r2SCAN+rVV10 and r2SCAN gives orthorhombic TaAg₃Se₂S₂ in Cmm2, #35 a centre of the most intense infrared absorption band of 373 cm^-1, an I_IR of the strongest band of 161 km/mol, a ΣI_IR of 376 km/mol and a highest polar LO phonon frequency of 391 cm^-1. PBEsol + spin-orbit coupling predicts that Sr7Bi3O2 in I4/mmm has a ρ (I ∥ a) at room temperature of 71 uOhm cm and a ρ_c(300 K) of 170 uOhm cm. PBEsol + spin-orbit coupling predicts that Rb2Hg7 in P-3m1 has an electron-phonon coupling parameter λ_ep of 0.73, a partial λ of the lowest three phonon branches relative to λ_tot of 29 %, a superconducting T_c of 1.2 K, a superconducting critical temperature T_c (anisotropic calculation) of 1.5 K, a T_c^McMillan of 1.3 K and a superconducting transition temperature from the Allen–Dynes formula of 1.4 K. r2SCAN + spin-orbit coupling gives mobile holes (h⁺) in half-Heusler RhScTe (remark: The undoped crystal's own electrons and holes change the coefficient by 10 μV/K or more up to 10¹⁹ per cm³ at 900 K, and the second set's often at heavier doping and lower temperature too. Those values hang on the gap, and on giving electrons and holes the same relaxation time. r2SCAN usually makes a gap too narrow. HSE06 gives these bands a gap of 0.91 eV) a S (600 K, doping 1e+18 cm⁻³) of 526 μV/K, a S (600 K, doping 1e+19 cm⁻³) of 334 μV/K, a S (600 K, doping 1e+20 cm⁻³) of 164 μV/K and a S (600 K, doping 1e+21 cm⁻³) of 64 μV/K. r2SCAN+rVV10 predicts that Cs2SnI6 in Fm-3m has a √⟨u²⟩ per Cartesian component for Cs at 0 K of 0.056 angstrom, a √⟨u²⟩ per Cartesian component for Sn at 0 K of 0.041 angstrom and a √⟨u²⟩ per Cartesian component for I at 0 K of 0.052 angstrom. r2SCAN+rVV10 gives hexagonal ordered Sr₀.₅Ca₀.₅As in P6̄2m, #189 (for T = 300 K) a κ_ph of 4.2 W/m·K, an isotopically pure lattice thermal conductivity of 4.2 W/m·K, a lattice thermal conductivity at a crystallite size of 100 nm of 2.6 W/m·K, a thermal diffusivity due to phonons of 3.0 mm²/s, a ρc_v of 1.40 MJ/(m³ K) and a heat-capacity-weighted phonon–phonon linewidth in per cent of frequency of 1.6. r2SCAN meta-GGA predicts that monoclinic BaCaH₂P₂O₈ in P2₁/c, #14 has an rms vibrational amplitude of O in the a direction at 298 K of 0.112 angstrom, a √⟨u_b²⟩ of O at 298 K of 0.101 angstrom and an rms displacement of O along c at 298 K of 0.111 angstrom. HSE06 + spin-orbit coupling gives rhombohedral Ru₃Ti₂As₂ in R3m, #160 an undoped conductivity σ divided by scattering time τ at 600 K of 0.0011 ×10¹⁸ per Ω m s and an undoped conductivity σ divided by scattering time τ at 900 K of 0.042 ×10¹⁸ per Ω m s. r2SCAN meta-GGA predicts that SrCaF4 in P4/mmm (at 600 K) has a κ_ph of 2.9 W/m·K, an isotopically pure lattice thermal conductivity of 2.9 W/m·K, a lattice thermal conductivity at a crystallite size of 100 nm of 2.4 W/m·K, a thermal diffusivity due to phonons of 1.1 mm²/s, a ρc_v of 2.72 MJ/(m³ K) and a heat-capacity-weighted phonon–phonon linewidth in per cent of frequency of 7.8. r2SCAN+U predicts that monoclinic V₃Mg₂O₈ in C2/m, #12 (for T = 600 K) has a cubic-to-harmonic force ratio in percent at classical thermal displacements of 21, a four-phonon percentage of the total scattering rate of heat-carrying phonons of 10 and a percentage of lattice thermal conductivity from wave-like tunnelling of 26. r2SCAN meta-GGA predicts that Mg3ZnO4 in Cm (remark: signs depend on the cell's orientation) has an electrooptic constant r51 of -1.96 pm/V, an electrooptic constant r13 of -1.84 pm/V, an electrooptic constant r11 of -1.58 pm/V, an electrooptic constant r33 of 1.08 pm/V, an electrooptic constant r62 of 0.98 pm/V and an electrooptic constant r21 of 0.96 pm/V. r2SCAN+U gives MnMoF6 in P-1 a maximum phonon frequency of 661 cm^-1, a frequency of the uppermost LO branch as q → 0 of 661 cm^-1, an average phonon wavenumber of 273 cm^-1, a Debye temperature from the mean phonon frequency of 525 K, a largest gap in the vibrational density of states (VDOS) of 122 cm^-1 and a zero-point energy (ZPE) of 50.9 meV/atom. r2SCAN+rVV10 gives monoclinic vanadium trifluoride oxide in Pc, #7 (for T = 300 K) a κ_ph of 1.6 W/m·K, an isotopically pure lattice thermal conductivity of 1.6 W/m·K, a lattice thermal conductivity at a crystallite size of 100 nm of 1.5 W/m·K, a thermal diffusivity due to phonons of 0.61 mm²/s, a ρc_v of 2.56 MJ/(m³ K) and a heat-capacity-weighted phonon–phonon linewidth in per cent of frequency of 4.2. HSE06 + spin-orbit coupling gives mobile electrons in tetragonal BeCd₄Se₅ in I4̄, #82 a S (900 K, doping 1e+18 cm⁻³) of -388 μV/K, a S (900 K, doping 1e+19 cm⁻³) of -201 μV/K and a S (900 K, doping 1e+20 cm⁻³) of -69 μV/K. r2SCAN+U gives monoclinic V₂CrKO₇ in P2/c, #13 (for T = 600 K) a lattice thermal conductivity κ_L in the a direction of 0.86 W/m·K, a b-axis lattice thermal conductivity of 2.5 W/m·K and a lattice thermal conductivity κ_l in the c direction of 3.2 W/m·K. r2SCAN+rVV10 gives tetragonal Al₃AgAs₂Te₂ in P4̄m2, #115 (for T = 600 K) a cubic-to-harmonic force ratio in percent at classical thermal displacements of 26, a four-phonon percentage of the total scattering rate of heat-carrying phonons of 32 and a percentage of lattice thermal conductivity from wave-like tunnelling of 11.